crystal  space group  system  theory  K0 [GPa]
orthorhombic Zn2Mg4La  Pnnm  -  DFT-r2SCAN  48
tetragonal GaAg3Sc4  P4/mmm  -  DFT-PBEsol  91
Ir2S3  Pbcn  -  r²SCAN+rVV10  198
tetragonal SnMg2Na3  I4_1/amd  spin-restricted  DFT-r2SCAN  25